At the r2SCAN level, Na2NbO12PSi2Zr [Cc, No. 9] shows a cell volume per atom of 13.6 A^3/atom.